First-principles data

Compound  Case  Functional  Remark  Result
amorphous MoO3 with 4.1 OH per nm² (a model of molybdenum's native oxide)  reaction O-H* + HfCl4 → O-HfCl3* + HCl at a full inhibitor layer of bis(dimethylamino)dimethylsilane (bound by SiMe2(NMe2)2 + H* → SiC4H12N* + C2H7N; 2.0 per nm²), less one molecule per cell,, 1.46 nm² cell  r2SCAN+rVV10  not checked against measurements; an unconfirmed saddle; one patch of a glass that a learned potential made  transition-state energy (relative to the separated reactants) -0.71 eV; activation barrier (from the adsorbed state) 0.47 eV; shift of the transition-state energy by the inhibitor (inhibited less uninhibited surface, each at its best site) -0.03 eV
amorphous Si3N4 with 4.3 NH2 and 4.3 NH per nm²  bis(1-dimethylamino-2-propoxo)nickel adsorbed, 2.33 nm² cell, gas at 10 Pa  transition-state theory on HSE06-D3(BJ)//r2SCAN+rVV10  not checked against measurements; a lower, reacted state exists; one patch of a glass that a learned potential made; the slab has a lower form  log10 of the equilibrium fractional coverage by the intact molecule, ignoring reactions (250 °C) -3.1
clean cobalt (0001) surface  reaction C2H5O* + H2 → EtOH + H* at a full inhibitor layer of ethanol (bound by EtOH → C2H5O* + ½ H2; 5.4 per nm²), 1.47 nm² supercell  r2SCAN+rVV10  this method missed its lab check on layers' densities and losses; a bond of the adsorbed molecule is much longer than in the gas  activation barrier (from the adsorbed state) 0.58 eV
clean copper (110) surface  reaction Hf(NMe2)4 → C8H23HfN4* + H* (by C-H scission; Hf(NMe2)4 = tetrakis(dimethylamido)hafnium) at a full inhibitor layer of aniline (bound by aniline → C6H6N* + ½ H2; 3.7 per nm²), A = 1.08 nm², P = 10 Pa  transition-state theory on r2SCAN+rVV10  not checked against measurements; with estimated vibrations  Arrhenius activation energy of the reaction from the adsorbed state (250 °C) 1.17 eV; log10 of the prefactor of the reaction from the adsorbed state in s⁻¹ (250 °C) 9.9; log10 of the rate constant of the reaction from the adsorbed state in s⁻¹ (250 °C) -1.4; log10 of the reverse rate constant in s⁻¹ (250 °C) 9.2; log10 of the reaction probability per collision (250 °C) -14.0
hydroxyl-covered (-111) face of monoclinic-phase HfO2 with 2.3 singly coordinated and 2.3 bridging OH species per nm²  tricarbonyl(trimethylenemethane)ruthenium adsorbed on a full inhibitor layer of (dimethylamino)trimethylsilane (bound by SiMe3(NMe2) + H* → SiC3H9* + C2H7N; 3.1 per nm²), less one molecule per cell,, 1.31 nm² supercell  r2SCAN+rVV10  the reference layer relaxed to a lower form  shortest distance from the molecule's O to the surface's Hf 2.49 Å; height of the precursor's Ru above the undisturbed layer's top heavy atom 0.0 Å; net Bader charge of the adsorbed molecule -0.01 e
clean molybdenum (110) surface  reaction MoCl5 → MoCl4* + Cl* at a full inhibitor layer of (dimethylamino)dimethyl(3,3,3-trifluoropropyl)silane (bound by SiMe2(C2H4CF3)(NMe2) → SiC7H15NF3* + ½ H2; 2.0 per nm²), less one molecule per cell,, A = 1.54 nm², P = 10 Pa  transition-state theory on rev-vdW-DF2//r2SCAN+rVV10  not checked against measurements; an upper limit; with estimated vibrations  log10 of the reaction probability per collision (400 °C) 0.0
amorphous TiO2 with 4.1 OH per nm², carrying the product of O-H* + Mo(PhEt)2 → O-Mo(PhEt)(PhEt·H)*  reaction Mo(PhEt)(PhEt·H)* + H2 → MoH(PhEt)* + PhEt·H2, 1.46 nm² cell, gas at 10 Pa  transition-state theory on rev-vdW-DF2//r2SCAN+rVV10  not checked against measurements; one patch of a glass that a learned potential made; other bonds change too; the precursor's own reaction is doubtful  Arrhenius activation energy of desorption of the gaseous product (250 °C) 0.68 eV; log10 of the rate constant of desorption of the gaseous product in s⁻¹ (250 °C) 12.5
clean ruthenium (0001) surface  reaction C12H28NSi* → CH2* + C11H26NSi* at a full inhibitor layer of (dimethylamino)dimethyl(octyl)silane (bound by SiMe2(nOct)(NMe2) → SiC12H28N* + ½ H2; 1.9 per nm²), 1.57 nm² supercell  transition-state theory on r2SCAN+rVV10  this method missed its lab check on layers' densities and losses; some of the layer's molecules broke further as it was packed; the reference surface relaxed to a lower form; with estimated vibrations  Arrhenius activation energy of the forward reaction (250 °C) 0.29 eV; log10 of the prefactor of the forward reaction in s⁻¹ (250 °C) 13.1; log10 of the rate constant of the forward reaction in s⁻¹ (250 °C) 10.3; log10 of the forward rate per site in s⁻¹, ignoring the reverse reaction (250 °C) 10.3
TiN(111) with 1 ML of O in the next N positions and H on 1/3 of the O, holding the O-MoOCl3* left by O-H* + MoOCl4 → O-MoOCl3* + HCl  reaction MoOCl3* + H2 → MoHOCl2* + HCl, 0.93 nm² supercell  r2SCAN+rVV10  not checked against measurements; the precursor's own reaction is doubtful; the reference surface relaxed to a lower form  transition-state energy (relative to the separated reactants) 0.94 eV; reaction energy (from the separated reactants to the adsorbed products) 0.42 eV; reaction energy (from the separated reactants to the separated products) 0.90 eV; desorption energy of the gaseous product 0.49 eV
wurtzite CoO(0001) with 5.7 bridging OH per nm² (a model of cobalt's native oxide)  reaction HfCp(NMe2)3 → Hf(C5H5)(NMe2)2* + NMe2* (HfCp(NMe2)3 = (cyclopentadienyl)tris(dimethylamido)hafnium), 1.40 nm² cell  rev-vdW-DF2//r2SCAN+rVV10  not checked against measurements; this method nearly closes the oxide's gap  reaction energy (from the separated reactants to the adsorbed products) -1.70 eV
methylated a-SiO2 representing SiOCH, with surface densities of 2.8 nm⁻² for Si-CH3 and 1.4 nm⁻² for OH  reaction [C9H17N2]* + Ru(tmm)(CO)3 → [C9H17N2]Ru(tmm)(CO)2* + CO (Ru(tmm)(CO)3 = tricarbonyl(trimethylenemethane)ruthenium) at a full inhibitor layer of 1,3-diisopropylimidazol-2-ylidene (bound by IiPr + H* → C9H17N2*; 0.7 per nm²), A = 1.45 nm², P = 10 Pa  transition-state theory on ωB97M-V//r2SCAN+rVV10  not checked against measurements; a higher saddle may lie on the way; an upper limit; from a constrained structure, not a true saddle; one patch of a glass that a learned potential made; the slab may have a lower form; with estimated vibrations  Arrhenius activation energy of the reaction from the adsorbed state (250 °C) 2.47 eV; log10 of the rate constant of the reaction from the adsorbed state in s⁻¹ (250 °C) -10.7; log10 of the reaction probability per collision (250 °C) -23.5
clean tungsten (110) surface  reaction [C6H6N]* + MoCp2H2 → H* + [C6H6N]MoH(C5H5)2* (MoCp2H2 = bis(cyclopentadienyl)dihydridomolybdenum) at a full inhibitor layer of aniline (bound by aniline → C6H6N* + ½ H2; 2.7 per nm²), A = 1.48 nm², P = 10 Pa  transition-state theory on optB88-vdW//r2SCAN+rVV10  not checked against measurements; from a constrained structure, not a true saddle; the true top may be higher; with estimated vibrations  log10 of the rate constant of the reaction from the adsorbed state in s⁻¹ (250 °C) -2.6